With harmonic transition-state theory on r2SCAN+rVV10//rev-vdW-DF2, we obtain for the bond scission of adsorbed SiH3SiH2 that gives SiH3* and SiH2* on the Si-terminated (110) surface of Mo5Si3 (remark: the same calculation in rev-vdW-DF2 missed its lab check on barriers) a base-10 logarithm of the forward reaction rate constant in s⁻¹ at 200 °C of 8.9, a base-10 logarithm of the forward reaction rate constant in s⁻¹ at 300 °C of 9.5 and a base-10 logarithm of the forward reaction rate constant in s⁻¹ at 400 °C of 10.0. With PBEsol on rescaled r2SCAN geometries, we obtain for a freestanding nanowire (growth direction [100], diameter 1.57 nm) of titanium disilicide [Fddd] (crystal axes a, b, c in increasing length, each repeating unit containing 66 atoms as Ti22Si44, conduction along the wire length at 300 K) (remark: not checked against measurements; partly reconstructed from the ideal cut) a ballistic electrical conductance for a chemical potential shift of -0.2 eV of 11.9 G₀, a ballistic electrical conductance for a chemical potential shift of -0.1 eV of 11.2 G₀, a ballistic electrical conductance for a chemical potential shift of +0.1 eV of 9.41 G₀ and a ballistic electrical conductance for a chemical potential shift of +0.2 eV of 7.48 G₀. Calculations on gaseous ZrPh(OMe)3 (name: trimethoxo(phenyl)zirconium) with binary-encounter-Bethe (BEB) theory on G0W0 levels//ωB97X-D3(BJ) (remark: not checked against measurements) yield a total electron-impact ionization cross section at 10 eV of 0.667 Å², a total electron-impact ionization cross section at 12 eV of 2.41 Å², a total electron-impact ionization cross section at 15 eV of 6.03 Å², a total electron-impact ionization cross section at 20 eV of 13.4 Å², a total electron-impact ionization cross section at 30 eV of 23.8 Å² and a total electron-impact ionization cross section at 50 eV of 32.5 Å². With r2SCAN + harmonic transition-state theory, we obtain for a regular Si-O bond near the interface of HfSiO4 on Si(001) (0.1 Å into the Si from interface 1, the upper (001) face of Si against HfSiO4, total charge 0, reaction: Si-O + HF → Si-F + H-O) (remark: one path at one site in one model; only H's modes are counted, with one too many at the saddle; no tunnelling; not checked against measurements) a forward kinetic isotope effect, kH/kD, at 125 °C of 0.7 and a forward kinetic isotope effect, kH/kD, at 400 °C of 0.8.